Computed values

With GGA-PBEsol, we obtain for the TiAl2(001) surface in Cmcm (3.8 Å slab) a mean distance to the nearest neighbour of 2.688 Å, a distance between the film's outermost nuclei of 1.885 Å and a shortest distance between two atoms of 2.678 Å. Calculations on an ultrathin sheet of SnPt4Se10 in C2/m (2-layer) with PBE+D3(BJ) yield a mean distance to the nearest neighbour of 2.531 Å, a height between the outermost atoms of 8.428 Å and a mean spacing of the layers of 5.195 Å. With GGA-PBEsol, we obtain for the ScTaC2(11-20) surface in R-3m (4.8 Å slab) a mean distance to the nearest neighbour of 2.156 Å, a distance between the film's outermost nuclei of 3.151 Å and a shortest distance between two atoms of 2.106 Å. Calculations on the (010) surface of IrCS4 in P21/c (8.5 Å film) with GGA-PBEsol yield a mean distance to the nearest neighbour of 1.875 Å, a distance between the film's outermost nuclei of 7.584 Å and a shortest distance between two atoms of 1.577 Å. With r2SCAN meta-GGA, we obtain for the beta-cristobalite SiO2(110) surface in I-42d (7.1 Å slab) a mean distance to the nearest neighbour of 1.573 Å, a distance between the film's outermost nuclei of 6.123 Å and a shortest distance between two atoms of 1.514 Å. Calculations on the 2H-Au(0001) surface (12.2 Å slab) with GGA-PBE yield a mean distance to the nearest neighbour of 2.922 Å, a distance between the film's outermost nuclei of 9.804 Å and a shortest distance between two atoms of 2.922 Å. Calculations on the (101) surface of AuTl2 in I4/mcm (8.9 Å film) with GGA-PBEsol yield a mean distance to the nearest neighbour of 2.882 Å, a distance between the film's outermost nuclei of 7.611 Å and a shortest distance between two atoms of 2.790 Å. Calculations on the (11-20) surface of HfTaC2 in R-3m (8.0 Å film) with GGA-PBEsol yield a mean distance to the nearest neighbour of 2.159 Å, a distance between the film's outermost nuclei of 6.312 Å and a shortest distance between two atoms of 2.068 Å. Calculations on the (110) surface of NiCu2 in Fm-3m (9.4 Å film) with r2SCAN meta-GGA yield a mean distance to the nearest neighbour of 2.324 Å, a distance between the film's outermost nuclei of 7.810 Å and a shortest distance between two atoms of 2.303 Å. Calculations on NaO3Br in P213 with r2SCAN meta-GGA (remark: doubtful) yield a mean distance to the nearest neighbour of 1.815 Å and a shortest distance between two atoms of 1.673 Å. With GGA-PBEsol, we obtain for the Ag3Sn(100) surface in Pmmn (4.8 Å slab) a mean distance to the nearest neighbour of 2.915 Å, a distance between the film's outermost nuclei of 2.539 Å and a shortest distance between two atoms of 2.910 Å. Calculations on the CdZnSSe(11-20) surface in P3m1 (6.1 Å slab) with GGA-PBE yield a mean distance to the nearest neighbour of 2.406 Å, a distance between the film's outermost nuclei of 4.691 Å and a shortest distance between two atoms of 2.292 Å. With GGA-PBE, we obtain for the (110) surface of LiPd2Sn in Fm-3m (4.5 Å film) a mean distance to the nearest neighbour of 2.692 Å, a distance between the film's outermost nuclei of 2.816 Å and a shortest distance between two atoms of 2.689 Å. With GGA-PBE, we obtain for the (010) surface of Sc2InAlN4 in C2/m (6.4 Å film) a mean distance to the nearest neighbour of 2.021 Å, a distance between the film's outermost nuclei of 4.861 Å and a shortest distance between two atoms of 1.906 Å. With GGA-PBEsol, we obtain for the Ni2MnGa(100) surface in I4/mmm (7.5 Å slab) a mean distance to the nearest neighbour of 2.443 Å, a distance between the film's outermost nuclei of 5.791 Å and a shortest distance between two atoms of 2.368 Å. With GGA-PBEsol, we obtain for the (001) surface of rock-salt SnSe in Fm-3m (8.9 Å film) a mean distance to the nearest neighbour of 2.876 Å, a distance between the film's outermost nuclei of 5.783 Å and a shortest distance between two atoms of 2.861 Å. With GGA-PBE, we obtain for the (001) surface of gamma-TiCu in P4/nmm (11.8 Å film) a mean distance to the nearest neighbour of 2.593 Å, a distance between the film's outermost nuclei of 9.950 Å and a shortest distance between two atoms of 2.563 Å. Calculations on the (111) surface of PtIn2 in Fm-3m (7.3 Å film) with GGA-PBEsol yield a mean distance to the nearest neighbour of 2.749 Å, a distance between the film's outermost nuclei of 5.408 Å and a shortest distance between two atoms of 2.747 Å. Calculations on the ZrGeTe4(110) surface in Cmc21 (11.5 Å slab) with GGA-PBEsol yield a mean distance to the nearest neighbour of 2.719 Å, a distance between the film's outermost nuclei of 11.25 Å and a shortest distance between two atoms of 2.570 Å. Calculations on the Pb4SnS4Se(100) surface in I4mm (4.3 Å slab) with GGA-PBE yield a mean distance to the nearest neighbour of 2.742 Å, a distance between the film's outermost nuclei of 2.442 Å and a shortest distance between two atoms of 2.683 Å. Calculations on the RuIr(11-20) surface in R-3m (5.4 Å slab) with GGA-PBEsol yield a mean distance to the nearest neighbour of 2.537 Å, a distance between the film's outermost nuclei of 3.674 Å and a shortest distance between two atoms of 2.530 Å. With GGA-PBEsol, we obtain for the Ta2WMo2(100) surface in C2/m (6.5 Å slab) a mean distance to the nearest neighbour of 2.623 Å, a distance between the film's outermost nuclei of 4.867 Å and a shortest distance between two atoms of 2.575 Å. Calculations on the (11-20) surface of GaAlPSb in R3m (4.1 Å film) with GGA-PBEsol yield a mean distance to the nearest neighbour of 2.401 Å, a distance between the film's outermost nuclei of 3.141 Å and a shortest distance between two atoms of 2.287 Å. With GGA-PBEsol, we obtain for the hexagonal delafossite CuScO2(11-20) surface (8.0 Å slab) a mean distance to the nearest neighbour of 1.882 Å, a distance between the film's outermost nuclei of 6.277 Å and a shortest distance between two atoms of 1.819 Å. With GGA-PBEsol, we obtain for the C54 TiSi2(001) surface (12.7 Å slab) a mean distance to the nearest neighbour of 2.507 Å, a distance between the film's outermost nuclei of 10.65 Å and a shortest distance between two atoms of 2.487 Å. With DFT-LDA, we obtain for the ZrTiSi2(010) surface in P21/m (7.3 Å slab) a mean distance to the nearest neighbour of 2.475 Å, a distance between the film's outermost nuclei of 5.663 Å and a shortest distance between two atoms of 2.355 Å. With GGA-PBE, we obtain for the HfNbN2(010) surface in C2/m (4.6 Å slab) a mean distance to the nearest neighbour of 2.065 Å, a distance between the film's outermost nuclei of 3.019 Å and a shortest distance between two atoms of 1.994 Å. Calculations on the Al2AsBi(11-20) surface in R3m (6.3 Å slab) with DFT-LDA yield a mean distance to the nearest neighbour of 2.513 Å, a distance between the film's outermost nuclei of 5.049 Å and a shortest distance between two atoms of 2.424 Å. Calculations on the Sc2TiSiO7(010) surface in Cm (13.1 Å slab) with GGA-PBE yield a mean distance to the nearest neighbour of 1.786 Å, a distance between the film's outermost nuclei of 12.11 Å and a shortest distance between two atoms of 1.632 Å. With GGA-PBE, we obtain for the α-NaS(10-10) surface in P-62m (4.4 Å slab) a mean distance to the nearest neighbour of 2.434 Å, a distance between the film's outermost nuclei of 2.396 Å and a shortest distance between two atoms of 2.145 Å. Calculations on the SnGeO4(010) surface in Cmmm (6.6 Å slab) with GGA-PBE yield a mean distance to the nearest neighbour of 1.944 Å, a distance between the film's outermost nuclei of 6.088 Å and a shortest distance between two atoms of 1.853 Å. Calculations on the Fe2CoNi(100) surface in Pmma (3.5 Å slab) with GGA-PBEsol yield a mean distance to the nearest neighbour of 2.391 Å, a distance between the film's outermost nuclei of 1.902 Å and a shortest distance between two atoms of 2.346 Å.